At the HISS level, a Si dangling bond (backed by three Si, a centre of the Pb family) near the interface of SiO2 on Si(001) (model 4) (1.3 Å into the Si from interface 1, Fermi level at the VBM of Si, against H2 molecules) (remark: one site in one model; not checked against measurements) shows an E_form(q = +1) with respect to the H-passivated site of 1.29 eV, an E_form(q = 0) with respect to the H-passivated site of 1.22 eV and an E_form(q = -1) with respect to the H-passivated site of 2.56 eV.
According to HISS, an O dangling bond (backed by two Al) near the interface of amorphous Al2O3 on monolayer MoS2 (1.2 Å into the amorphous Al2O3 from interface 1, Fermi level at the VBM of monolayer MoS2, against H2 molecules) (remark: one site in one model; the defect moves or rebonds away from this site; includes a wider rearrangement of the stack; not converged with the cell's size; its depth differs with its charge; not checked against measurements) has an E_form(q = +1) with respect to the H-passivated site of 2.05 eV.
At the HSE06 level, a Ge3≡Ge• dangling bond near the Al2O3/Ge(001) interface (0.3 Å into the Ge from interface 1, the upper (001) face of Ge against Al2O3, Fermi level at the VBM of Ge, against H2 molecules) (remark: one site in one model; not checked against measurements) shows an E_form(q = -1) with respect to the H-passivated site of 0.75 eV.
According to HSE06, a Si dangling bond backed by two Si and one O near the SiO2/Si0.75Ge0.25(001) interface, with the Si0.75Ge0.25 strained to Si (0.8 Å into the Si0.75Ge0.25 from interface 2, Fermi level at the VBM of Si0.75Ge0.25, against H2 molecules) (remark: one site in one model; not checked against measurements) has an E_form(q = +1) with respect to the H-passivated site of 0.75 eV, an E_form(q = 0) with respect to the H-passivated site of 1.06 eV and an E_form(q = -1) with respect to the H-passivated site of 2.12 eV.
At the HSE06+D3(BJ) level, an O dangling bond (backed by three Hf) near the interface of amorphous HfO2 on monolayer MoS2 (2.0 Å into the amorphous HfO2 from interface 1, Fermi level at the VBM of monolayer MoS2, against H2 molecules) (remark: one site in one model; not checked against measurements) shows an E_form(q = -1) with respect to the H-passivated site of 2.79 eV.
According to r²SCAN+rVV10, a •O=Hf2 center near the interface of a-HfO2 with single-layer WS2 (1.2 Å into the amorphous HfO2 from interface 1, Fermi level at the VBM of monolayer WS2, against H2 molecules) (remark: one site in one model; not checked against measurements) has an E_form(q = 0) with respect to the H-passivated site of 2.66 eV and an E_form(q = -1) with respect to the H-passivated site of 2.44 eV.
According to HSE06, three-coordinated Si defect (2 × N, 1 × O neighbors) near the interface of Si(001) with Si4O5N2 (1.9 Å from interface 1 on the amorphous Si4O5N2 side, EF at the valence-band top of Si, relative to molecular H2) (remark: one site in one model; not checked against measurements) has an E_form(q = +1) with respect to the H-passivated site of 0.69 eV, an E_form(q = 0) with respect to the H-passivated site of 1.82 eV and an E_form(q = -1) with respect to the H-passivated site of 3.42 eV.
According to HISS, a three-Ga-backed N dangling-bond trap near the SiO2-on-GaN(1-100) interface (0.9 Å into the GaN from interface 2, Fermi level at the VBM of GaN, against H2 molecules) (remark: one site in one model; not checked against measurements) has an E_form(q = 0) with respect to the H-passivated site of 2.74 eV and an E_form(q = -1) with respect to the H-passivated site of 4.70 eV.
At the HSE06 level, a carbon dangling bond back-bonded to three silicon atoms near the interface of SiO2 on the polar basal faces of 4H-SiC (model #4) (1.0 Å into the 4H-SiC from interface 2, the C face, (000-1), of 4H-SiC against SiO2, Fermi level at the VBM of 4H-SiC, against H2 molecules) (remark: one site in one model; not checked against measurements) shows an E_form(q = +1) with respect to the H-passivated site of 2.36 eV, an E_form(q = 0) with respect to the H-passivated site of 2.16 eV and an E_form(q = -1) with respect to the H-passivated site of 3.84 eV.
At the HISS level, a Si_3≡Si• defect near the interface of the La-doped HfO2/SiO2/Si(001) stack (0.7 Å into the Si from interface 1, the upper (001) face of Si against SiO2, Fermi level at the VBM of Si, against H2 molecules) (remark: one site in one model; not checked against measurements) shows an E_form(q = +1) with respect to the H-passivated site of 1.01 eV, an E_form(q = 0) with respect to the H-passivated site of 1.15 eV and an E_form(q = -1) with respect to the H-passivated site of 2.37 eV.
At the HSE06 level, a Ge dangling bond back-bonded to three O atoms near the GeO2/Ge(001) interface (3.6 Å from interface 2 on the amorphous GeO2 side, EF at the valence-band top of Ge, relative to molecular H2) (remark: one site in one model; not converged with the cell's size; not checked against measurements) shows an E_form(q = +1) with respect to the H-passivated site of 1.25 eV.
At the r2SCAN level, a dangling bond on an N atom bonded to two Si, near the Si3N4–Si(001) interface (Si side, 0.7 Å from interface 1, Fermi level at the top of the Si valence band, w.r.t. H2 molecules) (remark: one site in one model; not checked against measurements) shows an E_form(q = +1) with respect to the H-passivated site of 2.10 eV and an E_form(q = -1) with respect to the H-passivated site of 1.58 eV.
According to HSE06, a Si dangling bond (backed by three N) near the interface of SiO2 on Si3N4 (2.0 Å into the amorphous Si3N4 from interface 1, Fermi level at the VBM of amorphous Si3N4, against H2 molecules) (remark: one site in one model; not checked against measurements) has an E_form(q = +1) with respect to the H-passivated site of 0.73 eV, an E_form(q = 0) with respect to the H-passivated site of 1.84 eV and an E_form(q = -1) with respect to the H-passivated site of 4.61 eV.
According to HISS, an N dangling bond (backed by two Al and one Ga) near the interface of SiO2 on the polar faces of Al0.25Ga0.75N (1.0 Å into the Al0.25Ga0.75N from interface 2, the N face, (000-1), of Al0.25Ga0.75N against SiO2, Fermi level at the VBM of Al0.25Ga0.75N, against H2 molecules) (remark: one site in one model; not checked against measurements) has an E_form(q = 0) with respect to the H-passivated site of 2.60 eV and an E_form(q = -1) with respect to the H-passivated site of 4.83 eV.
According to r2SCAN, a Si dangling bond (backed by three Si) near the interface of Hf0.5Zr0.5O2/SiO2 on Si(001) (0.7 Å into the Si from interface 4, the lower (001) face of Si against SiO2, Fermi level at the VBM of Si, against H2 molecules) (remark: one site in one model; not checked against measurements) has an E_form(q = 0) with respect to the H-passivated site of 0.99 eV and an E_form(q = -1) with respect to the H-passivated site of 1.52 eV.
At the HSE06 level, a Si dangling bond (backed by two Ge and one Si) near the interface of HfO2/SiO2 on Si0.75Ge0.25(001) strained to Si (0.6 Å into the Si0.75Ge0.25 from interface 4, the lower (001) face of Si0.75Ge0.25 against SiO2, Fermi level at the VBM of Si0.75Ge0.25, against H2 molecules) (remark: one site in one model; not checked against measurements) shows an E_form(q = +1) with respect to the H-passivated site of 1.36 eV, an E_form(q = 0) with respect to the H-passivated site of 1.05 eV and an E_form(q = -1) with respect to the H-passivated site of 1.54 eV.
At the HISS level, a Si3≡Si• dangling bond near the HfO2/Si(001) interface (0.7 Å into the Si from interface 2, the lower (001) face of Si against HfO2, Fermi level at the VBM of Si, against H2 molecules) (remark: one site in one model; not checked against measurements) shows an E_form(q = +1) with respect to the H-passivated site of 1.21 eV, an E_form(q = 0) with respect to the H-passivated site of 1.24 eV and an E_form(q = -1) with respect to the H-passivated site of 1.55 eV.
According to HISS, near-interface trivalent silicon (two Si back bonds, one O back bond), Al2O3 on Si(001) (0.6 Å into the Si from interface 2, the lower (001) face of Si against Al2O3, Fermi level at the VBM of Si, against H2 molecules) (remark: one site in one model; not checked against measurements) has an E_form(q = +1) with respect to the H-passivated site of 0.90 eV, an E_form(q = 0) with respect to the H-passivated site of 1.31 eV and an E_form(q = -1) with respect to the H-passivated site of 2.09 eV.
According to HISS, a Si dangling bond (backed by three Si) near the interface of ZrO2/SiO2 on Si(001) (0.6 Å into the Si from interface 1, the upper (001) face of Si against SiO2, Fermi level at the VBM of Si, against H2 molecules) (remark: one site in one model; not checked against measurements) has an E_form(q = +1) with respect to the H-passivated site of 1.17 eV, an E_form(q = 0) with respect to the H-passivated site of 1.24 eV and an E_form(q = -1) with respect to the H-passivated site of 2.40 eV.
At the r2SCAN level, a •N≡Si2Al center near the Si3N4 interface with polar Al0.25Ga0.75N surfaces (1.1 Å into the amorphous Si3N4 from interface 1, the metal face, (0001), of Al0.25Ga0.75N against Si3N4, Fermi level at the VBM of Al0.25Ga0.75N, against H2 molecules) (remark: one site in one model; the carrier is trapped on other atoms nearby; not checked against measurements) shows an E_form(q = 0) with respect to the H-passivated site of 1.81 eV.
According to HSE06+D3(BJ), a dangling O bond (O bonded to only one Al) near the amorphous Al2O3/single-layer WSe2 interface (1.0 Å into the amorphous Al2O3 from interface 2, Fermi level at the VBM of monolayer WSe2, against H2 molecules) (remark: one site in one model; not checked against measurements) has an E_form(q = 0) with respect to the H-passivated site of 3.03 eV.
According to HISS, near-interface trivalent germanium (two Ge back bonds, one O back bond), HfO2 on Ge(001) (0.3 Å into the Ge from interface 2, the lower (001) face of Ge against HfO2, Fermi level at the VBM of Ge, against H2 molecules) (remark: one site in one model; not checked against measurements) has an E_form(q = +1) with respect to the H-passivated site of 1.04 eV, an E_form(q = 0) with respect to the H-passivated site of 0.90 eV and an E_form(q = -1) with respect to the H-passivated site of 1.18 eV.
According to HSE06, an AsGaIn≡As• centre near the interface of Al2O3 on As-terminated In0.5Ga0.5As(001) (0.9 Å into the In0.5Ga0.5As from interface 1, the upper As-terminated (001) face of In0.5Ga0.5As against Al2O3, Fermi level at the VBM of In0.5Ga0.5As, against H2 molecules) (remark: one site in one model; not checked against measurements) has an E_form(q = +1) with respect to the H-passivated site of 0.92 eV and an E_form(q = -1) with respect to the H-passivated site of 0.72 eV.